Within r²SCAN ΔSCF on r²SCAN+rVV10 geometries, a surface Hf atom (bonded to 6 O, and to Se of the adsorbate; 3.3 Å below the adsorbate-free surface's top heavy atom) beside intact adsorbed H2Se on OH-terminated amorphous HfO2 (6.7 OH nm⁻²) (surface coverage 0.84 nm⁻²) (remark: its lab check passed, but had no case like this; one small patch, and a learned potential made the glass; less sure for a transition metal in a compound) is found to have a Hf 4f7/2 relative binding energy (substrate line set to zero) of 0.23 eV, an initial-state component of the Hf 4f7/2 binding energy shift with respect to the substrate line of 0.18 eV and a Hf 4f7/2 XPS shift due to final-state effects, measured from the substrate's own peak of 0.05 eV.
H2* → 2 H* on Si-terminated Mo3Si(110) with 8.9 Cl atoms per nm² preadsorbed (cell cross-section 1.35 nm^2) was studied in harmonic transition-state theory on rev-vdW-DF2 (remark: this method missed its lab check on clean surfaces' barriers; the saddle has no imaginary mode on a rigid slab; the saddle is mainly another motion than the bond's breaking), where its log₁₀ of the forward rate constant k_f (s⁻¹) at 200 °C equals 4.1, its log₁₀ of the forward rate constant k_f (s⁻¹) at 300 °C equals 4.9, its log₁₀ of the forward rate constant k_f (s⁻¹) at 400 °C equals 5.5, its lg(k_rev/s⁻¹) at 300 °C, site-normalised, unit coverages equals 4.6 and its common logarithm of the reaction probability per surface collision from the gas phase at 300 °C, layer blocking not included equals -6.4.
Mn on Ga's site next to a vacancy of N in wurtzite GaN (P63mc) (charge 0, spin 5/2, about Cs symmetry, nucleus: Ga with 4 N at 1.94 to 1.97 Å, 5.13 Å from the atom with the most spin) was studied in PBEsol on HSE06 geometries, where its nuclear quadrupole coupling constant (NQCC) of gallium-69 equals 6.49 MHz and its N↑ − N↓ in the atom's Voronoi cell equals 0.006 electrons.
Within r²SCAN, C on As's site next to a vacancy of As in zinc-blende GaAs (F-43m) (net spin 1 μB at charge -1 and 0 μB at charge -2) (remark: one charge is never the lowest (negative U); the pair isn't bound at some charges) is found to have a total mass-weighted distortion ΔQ (-1/-2) of 9.73 amu^½ Å and a largest shift in atomic position between the relaxed -1 and -2 charge states of 0.70 Å.
Within HSE, the Zr-La pair (Zr_Al–La_Al) in sapphire (Al2O3) (charge -1, spin 1, about C1 symmetry, nucleus: Al with 6 O at 1.73 to 2.03 Å, 3.32 Å from the atom with the most spin) (remark: the isotropic part lacks core polarization) is found to have an isotropic hyperfine parameter a for ²⁷Al of 14.3 MHz and a b(²⁷Al) = (A_∥ − A_iso)/2 of 0.77 MHz.
A pair of substitutional molybdenum (replacing ruthenium) and interstitial carbon atoms in Ru (#194) (96-site supercell, pair separation 3.60 Å, 2 common host neighbors, C coordinated by 6 Ru) was studied in RPBE on rescaled r²SCAN geometries (remark: not checked against measurements), where its binding energy (positive for attraction) equals 0.037 eV.
The C-C pair (C_Si–C_Si) in β-Si3N4 (#176) (spin magnetic moments of 1 and 0 μB in charge states +1 and 0, respectively, metastable in charge state +1) was studied in r²SCAN (remark: the pair isn't bound at some charges; such energies were too low in their lab check), where its vertical emission energy for radiative electron capture at charge state +1 equals 4.07 eV and its E_abs for hole photoemission to the valence band from q = +1 (vertical) equals 0.91 eV.
a polar tetragonal (P4mm) PbZr0.5Ti0.5O3(001) slab between the (001) faces of two short-circuited silver electrodes (16 cation planes thick, ending in (Zr,Ti)O2 below and PbO above, ordered alloy, fcc Ag strained to fit the film, single domain) was studied in PBEsol on r²SCAN+rVV10 geometries (remark: not checked against measurements; an interface reacted), where its energy difference between the two polarisation directions (upward minus downward) equals -1.04 J m-2.
the 4H polytype of SiC (P6₃mc) in which lead occupies 1.56% of the carbon sites (7.6×10²⁰ dopants per cm³) (periodically repeated neutral dopants, h site coordinated by 4 Si, r2SCAN lattice constants of the pristine host, site symmetry 3m, no SOC) was studied in HSE06 on r²SCAN geometries (remark: not checked against measurements; another form is close in energy, and other methods may prefer it), where its dopant-induced energy shift of the lowest-lying state split from the valence-band edge equals -0.140 eV, its Bloch spectral weight of the lowest level of the split VBM equals 83 %, its doping-induced shift of the second-lowest sublevel of the split valence band edge equals 1.193 eV and its share of the valence-band-edge spectral weight in the second-lowest split level equals 13 %.
surface-bound atomic nitrogen on titanium (0001) (1.9 N/nm², most stable site) was studied in rev-vdW-DF2 (remark: magnetic, but relaxed without spin), where its vertical position of N above the clean surface's outermost atoms equals 0.27 Å, its distance from the nitrogen atom to its nearest titanium neighbor equals 1.96 Å and its q_Bader(N) equals -1.67 e.
thermal ALD of Ir on Ir(100) from Ir(cod)Cp, then N2H4 (doses: 10 Pa for 2 s then 100 Pa for 10 s, with 5 s purges, cod: 1,5-cyclooctadiene) was studied in a mean-field microkinetic model on rev-vdW-DF2 (worse than guessing on published processes) (remark: this model missed its lab check; the model has no sink for the precursor's carbon, so any that stays limits growth; self-limited growth), where its net growth per cycle (GPC) of Ir at 400 °C equals 1.3 atoms/nm².
Au on Ga's site in β-Ga2O3 (C2/m) (charge -1, spin 1/2, on the Ga site with 6 O at a mean 2.00 Å, about C1 symmetry, nucleus: Au with 5 O at 2.09 to 2.42 Å, part of the defect and with the most spin) was studied in r²SCAN on HSE06 geometries, where its N↑ − N↓ in the atom's Voronoi cell equals 0.553 electrons.